Crystal; System; Functional; Remark; Initial-state O 1s core-level shift (CLS) from the mean O binding energy in the defect-free film [eV]; Change in the atom's initial-state O 1s binding energy on introducing the defect [eV]
InGaZnO4 in the amorphous phase; "O atom (bonded to 2 In, 1 Ga and 1 Zn; 3.77 Å from the defect) at an O vacancy (charge +2; the missing O was bonded to 2 In, 1 Ga and 1 Zn; nearest metals In at 2.3 Å, Zn at 2.4 Å, In at 2.5 Å, Ga at 2.8 Å and Zn at 3.3 Å)"; DFT-r2SCAN; "not checked against measurements; a learned potential made the glass; without the cell's charged background, about 0.2 eV higher per unit of positive charge; with the core hole its sign may differ"; 0.81; 0.19
amorphous gallium zinc oxide with an atomic Ga:Zn ratio of 2:1; "O atom (bonded to 1 Ga and 2 Zn; 2.25 Å from the defect) at an O vacancy holding one H (charge -1; as H on metal; the missing O was bonded to 2 Ga and 1 Zn; nearest metals Ga at 1.4 Å, Zn at 1.5 Å, Ga at 2.1 Å, Zn at 3.1 Å and Ga at 3.3 Å)"; DFT-r2SCAN; "not checked against measurements; a learned potential made the glass; metals trap two of the electrons, and in HSE06 such forms are almost never as stable as charge +1; without the cell's charged background, about 0.2 eV higher per unit of positive charge; with the core hole its sign may differ"; -0.73; 0.08